| compound | system | theory | remark | result |
|---|---|---|---|---|
| Mo3B2 (100)/BaNiF6 (11-20) | - | r2SCAN+rVV10 with HSE06 band edges | this method failed a lab check: a barrier's change between two metals on one substrate | electron Schottky barrier 0.48 eV; hole Schottky barrier 3.50 eV |
| monoclinic HfZrO4 (001) [ferroelectric hafnia (100)] on Zr3GeO8 (001) | - | r2SCAN+rVV10 with HSE06 band edges | - | hole barrier from HfZrO4 into Zr3GeO8 0.21 eV; electron barrier from Zr3GeO8 into HfZrO4 0.21 eV |
| Ba0.5Pb0.5SnO3–SrZrO3 heterointerface, (001) orientation, at the in-plane lattice constant of Ba0.5Pb0.5SnO3 | - | a dielectric-dependent hybrid + SOC | this method failed a lab check: barrier for electrons | electron barrier from Ba0.5Pb0.5SnO3 into SrZrO3 2.530 eV |
| F in an interstitial site at the interface between NiSi2(001) and the Si(001) substrate | 0.84×10¹⁴ per cm² | r2SCAN | another sort of site lies lower; an idealized interface; this method failed its lab check | solute segregation energy ΔE_seg referenced to a bulk-like site in Si -1.15 eV; E(solute at interface) − E(solute in bulk NiSi2) -2.40 eV; dopant-induced shift of the electron Schottky barrier 0.09 eV |